Calculated properties

An As<sub>Ga</sub>-Mg<sub>Ga</sub> pair in GaAs (lowest-energy configuration for each charge state) was studied in r²SCAN, where its lowest principal value of the elastic dipole (positive if it expands the crystal) (charge 0) equals 5.0 eV, its middle principal value of the elastic dipole (positive if it expands the crystal) (charge 0) equals 7.0 eV and its highest principal value of the elastic dipole (positive if it expands the crystal) (charge 0) equals 7.8 eV.
A Zn atom (neighbours O at 1.96, 1.96 and 2.15 Å; H at 1.73 Å; nearest metal Zn at 2.63 Å; 1.73 Å from the defect) at an O vacancy with one H 4.3 Å away (charge +1; as H on metal; the missing O was bonded to 2 In and 1 Ga; the metals nearest to the vacant site are Ga at 1.9 Å, In at 2.4 Å, In at 2.9 Å, Zn at 3.3 Å and Zn at 4.0 Å) in low-density non-crystalline InGaZnO<sub>4</sub> (mass density 4.75 g/cm³) was studied in r²SCAN (remark: not checked against measurements; a learned potential made the glass; without the cell's charged background, about 0.2 eV higher per unit of positive charge; with the core hole its sign may differ), where its initial-state Zn 1s binding-energy shift (relative to its element's mean in the defect-free film) equals 0.76 eV and its initial-state Zn 1s binding-energy shift (relative to the same atom without the defect) equals 0.23 eV.